1. HfCuTlS₃ (Pnma): perturbation theory (r2SCAN) electronic contribution to the dielectric constant as entered in AMSET 8.9
2. CoTaSi (F4̄3m), temperature: 300, bands: hse06, carriers: holes, doping: 19: perturbation theory (r2SCAN) electronic contribution to the dielectric constant as entered in AMSET 18.0
3. Se₂S (C2): perturbation theory (r2SCAN) electronic contribution to the dielectric constant as entered in AMSET 6.7
4. Se₅S (P2/c), temperature: 600, bands: hse06, carriers: holes, doping: 19: perturbation theory (r2SCAN) electronic contribution to the dielectric constant as entered in AMSET 6.9
5. bismuth dioxide (BiO₂) (C2/c): perturbation theory (r2SCAN) electronic contribution to the dielectric constant as entered in AMSET 6.3
6. Ca₇Ge₂Bi₂ (R3̄m), temperature: 900, bands: hse06, carriers: holes, doping: 19: perturbation theory (r2SCAN) electronic contribution to the dielectric constant as entered in AMSET 9.1
7. Cs4NbInP4 (P21212), temperature: 900, bands: hse06, carriers: holes, doping: 19: perturbation theory (r2SCAN) electronic contribution to the dielectric constant as entered in AMSET 5.6
8. beryllium arsenide (Be₃As₂) (I4̄2d), temperature: 300, bands: hse06, carriers: electrons, doping: 19: perturbation theory (r2SCAN) electronic contribution to the dielectric constant as entered in AMSET 9.9